Simulation summary

trigonal TaWS2Se2 (P3m1) was studied in PBE+rVV10L, where its density of states within about 0.4 eV of the Fermi level equals 0.351 states/eV per atom.